First-principles data

formula; symmetry; case; theory; remark; surface energy [J/m2]
monoclinic BaSn3S4(210) slab; P2_1/c; -; r2SCAN+rVV10; -; 0.4
rhombohedral Sr2Mg2Cd15(0001) slab; R-3m; -; r²SCAN; -; 0.6
orthorhombic Nb4V2Si5(101) slab; Ibam; -; r²SCAN; -; 2.3
SrPd5; P6/mmm; (20-21) surface; r2SCAN+rVV10; -; 1.6
CaCu3Ti4O12; Im-3; (301) surface; r²SCAN; may be polar; 1.4
rhombohedral MgMnTi2O6(0001) slab; R3; -; r²SCAN; -; 1.1
hexagonal Rb3Se2S(11-20) slab; P-62m; -; r²SCAN; may be polar; 0.3
cubic Li2CuSn(221) slab; F-43m; -; r²SCAN; -; 0.8
hexagonal Y2O2S(01-11) slab; P-3m1; -; r2SCAN+rVV10; -; 1.0
CaTiN2; P4/nmm; (201) surface; r2SCAN+rVV10; -; 1.5
monoclinic Ag2CdGeTe2Se2(210) slab; C2; -; r²SCAN; -; 0.3
cubic Sm4RhIn(111) slab; F-43m; -; r²SCAN; -; 1.0
Fe7InN2; Fm-3m; (111) surface; r²SCAN; -; 1.4
PbSe3; P21/m; (001) surface; r2SCAN+rVV10; -; 0.2
monoclinic Ta2VC3(10-1) slab; C2/m; -; r²SCAN; -; 1.6
cubic BaB6(211) slab; Pm-3m; -; r²SCAN; -; 2.2